In experiments on NiO (NaCl type, Fm-3m), the work function is 5.55 eV. According to rev-vdW-DF2, the (110) surface of NiO (Fm-3m) (7.2 Å film) (remark: doubtful) has a vacuum work function of 5.16 eV.
At the PET-OMAD-S (machine-learned potential) level, orthorhombic MgSiN2 (Pna21, #33) shows an E_f of -1.31 eV per atom.
At the revTPSS level, ZrTi3Re8 (P3m1, #156) shows a theoretical band gap E_g of 0.00 eV.
At the DFT (r2SCAN) level, the (110) surface plane of Sc4InN5 (I4/mmm, #139) (film thickness 4.5 Å) shows an ionization potential of 3.82 eV.
According to LDA+SOC, ZrTi3Nb2N6 (P4/mmm, #123) has an electronic density of states near the Fermi level (within about 0.4 eV) of 0.443 states/eV per atom.
According to PET-OMAD-S (machine-learned potential), a 2D form of Ge4Se3S has an E_mix (reference: GeSe and GeS sheets of the same type) of 3.484 meV atom⁻¹.
According to MACE-MPA-0 (machine-learned potential), Mg2CdCu3O6 (Cm, #8) has a Debye temperature from elastic constants of 316.1 K.
According to DFT (PBE), a neutral Sr interstitial in SrAl2Si2 (P-3m1) (30-atom cell) has an electronic density of states near the Fermi level (within about 0.4 eV) of 0.194 states/eV per atom.